DFT results

With MS-B86bl, we obtain for Hf2InN (P63/mmc, no. 194) a ΔHf of -1.01 eV/atom.